CaCO3 (Cc); r2SCAN; ρ_calc 2.66 g cm⁻³; decomposition energy (negative if stable) 7 meV per atom; cohesive energy 6.07 eV atom⁻¹ [experimental value: CaCO3 (R-3c): density 2.7 g/cm³ (298 K), cohesive energy 2849.3 kJ/mol, or 5.9062 eV per atom (298 K, enthalpy of atomisation at 298.15 K)]
In3S2 (C2/m), temperature: 300; derived from AMSET without the carriers' screening of phonons (r²SCAN's bands fitted to HSE06's, with spin-orbit coupling), and from the phonons' Boltzmann equation (r²SCAN); peak p-type ZT at 900 K with the lattice thermal conductivity scaled from 300 K 0.84
CrH3 (R-3c); r2SCAN; ρ_calc 2.87 g cm⁻³; decomposition energy (negative if stable) 97 meV per atom; cohesive energy 2.53 eV atom⁻¹
Cu2ZnSiSe2S2 (C2), (101) facet; r2SCAN; surface energy γ 0.50 J/m2
CuZn2ScO4 (P-3m1); r2SCAN; shear modulus G 46 GPa; Young's modulus E 124 GPa
NaCa2Lu2AsSe2S2 (C2/m), carriers: holes; HSE06 with spin-orbit coupling where it matters, averaged at 300 K, over all directions; average hole effective mass (HSE06) 0.55 m_0
CuGe (Cmcm); r2SCAN; E_f 0.20 eV atom⁻¹
Be3GeP2S2 (P-4m2), temperature: 300; Boltzmann equation in PET-MAD, on a structure that the potential relaxed and DFT didn't; mean phonon thermal conductivity κ_ph at room temperature from the Peierls-Boltzmann equation with a learned interatomic potential 56.60 W/mK; phonon thermal conductivity in the direction of highest conductivity at room temperature from Boltzmann transport calculations with an ML potential 70.75 W/mK; LTC in the most thermally resistive direction at room temperature from the phonon Boltzmann equation with MLIP force constants 28.30 W/mK; lattice thermal conductivity anisotropy ratio κ_max/κ_min at room temperature (BTE, machine-learned potential) 2.50; mean phonon thermal conductivity κ_ph at room temperature for isotopically pure material (Boltzmann transport, machine-learned force field) 63.49 W/mK; average phonon broadening relative to mode frequency at room temperature from the BTE with a machine-learning force field 0.33 %
SeS (P4/nmm); r²SCAN+rVV10; decomposition energy (negative if stable) 210 meV per atom; total DOS at the Fermi energy 0.33 per eV per atom
MgMnGe2O6 (R3); r²SCAN+U; calculated minimum direct band gap 2.85 eV; calculated band gap including spin-orbit coupling 2.85 eV
LiBaO (P4/nmm); r2SCAN; net spin moment 0.00 μ_B/atom
InS2 (R3m); r²SCAN, from the Fermi surface; average plasma frequency (r2SCAN) 3.86 eV
Fe4Co3Ni (Im-3m); r2SCAN; ρ_calc 8.34 g cm⁻³; decomposition energy (negative if stable) 43 meV per atom; cohesive energy 4.84 eV atom⁻¹; total DOS at the Fermi energy 0.77 per eV per atom
Tl2Ba2Mg11Sb2F34 (P-1); DD-r²SCANH with spin-orbit coupling; calculated bandgap 8.29 eV
MgSiTeO6 (P312); HSE06; net spin moment 0.00 μ_B/atom
Ca3Ti2O7 (Pnma); r2SCAN; static k value 81.6 [experimental value: Ca3Ti2O7 (Cmc21): static permittivity 46 (ceramic, at 2.69 GHz)]
V4W5O25 (I-4); r²SCAN+U, of the electrons alone, at long wavelengths; birefringence 0.007; real part of the refractive index 2.342
Li3Pd2Be13 (P-6m2); r2SCAN; net spin moment 0.00 μ_B/atom
Sc2O2Se (P-3m1), temperature: 300; r²SCAN+rVV10; largest principal value of the r2SCAN BTE lattice thermal conductivity tensor at room temperature 14.39 W/mK; average lattice thermal conductivity κ_L at room temperature without isotope scattering (Boltzmann transport equation, r2SCAN) 14.09 W/mK; four-phonon contribution to the total scattering rate of heat-carrying phonons at room temperature (BTE, r2SCAN) 4.3 %; phonon mean-free-path at a normalised accumulated thermal conductivity of 0.5 at room temperature (Peierls–Boltzmann equation, r²SCAN) 31.4 nm; phononic thermal conductivity κ_ph parallel to the crystallographic a axis at room temperature from the BTE at the r2SCAN level 14.39 W/mK; κ_lat,b (300 K, BTE, r2SCAN) 14.39 W/mK
SrLaTiMoO6 (Pc); r²SCAN+U; net spin moment 0.00 μ_B/atom
Ca2InGa2GeSi2O12F (P2_1/m); r2SCAN; mean atomic volume 11.9 Å^3/atom
orthorhombic Bi2SiO5 (Cmc2_1); HSE06; calculated bandgap 4.06 eV
MnTi2O5 (C2/c); HSE06, on the structure from r²SCAN; ε_inf 5.46
KNaPb2Mg2In2Se8 (C2/m); r2SCAN; net spin moment 0.00 μ_B/atom
BiAs (Pnma); HSE06+D3; net spin moment 0.00 μ_B/atom
NpWO6 (P4/nmm); r²SCAN+U; calculated bandgap 1.31 eV
Ca5VO6 (C2/m); r²SCAN+U; maximum local magnetic moment 2.30 μB; magnetization 0.00 T; energetic preference for ferromagnetism over the lowest-lying alternative ordering -6 meV per magnetic atom
Sn4O7 (P42/m); r²SCANh; mean atomic volume 13.2 Å^3/atom
MgCd2Sb2 (P4_2/nmc), temperature: 300; Boltzmann equation in PET-MAD, on a structure that the potential relaxed and DFT didn't; mean phonon thermal conductivity κ_ph at room temperature from the Peierls-Boltzmann equation with a learned interatomic potential 0.62 W/mK; phonon thermal conductivity in the direction of highest conductivity at room temperature from Boltzmann transport calculations with an ML potential 0.67 W/mK; LTC in the most thermally resistive direction at room temperature from the phonon Boltzmann equation with MLIP force constants 0.53 W/mK; lattice thermal conductivity anisotropy ratio κ_max/κ_min at room temperature (BTE, machine-learned potential) 1.25; mean phonon thermal conductivity κ_ph at room temperature for isotopically pure material (Boltzmann transport, machine-learned force field) 0.63 W/mK; average phonon broadening relative to mode frequency at room temperature from the BTE with a machine-learning force field 6.19 %
RbInSb2As2 (C2), temperature: 300; Boltzmann equation in PET-MAD, on a structure that the potential relaxed and DFT didn't; ratio of coherences' conductivity κ_C to total lattice thermal conductivity at room temperature (Boltzmann equation, machine-learned force field) 2.79 %; proportion of heat-carrying phonon scattering due to 4-phonon interactions at room temperature (Peierls-Boltzmann equation, machine-learning force field) 10.6 %; phonon MFP at 50% of cumulative κ_L at room temperature from the Boltzmann transport equation with an MLIP 24.5 nm; phonon thermal conductivity along a at room temperature from the BTE with MLIP force constants 2.26 W/mK; lattice thermal conductivity along the b axis at room temperature from the Boltzmann transport equation with a machine-learning potential 1.21 W/mK; lattice thermal conductivity along the c axis at room temperature (BTE, MLIP) 0.70 W/mK
TiSnO4 (Cmm2); r2SCAN; K_0 192 GPa
Rb2KBi3O9 (P4/mmm); r2SCAN; RMS Fermi velocity v_F,rms 2.63 10⁵ m/s; plasma energy along the a direction 2.48 eV; intraband plasma frequency for b-axis polarisation 2.48 eV; plasma frequency ω_p along c 2.45 eV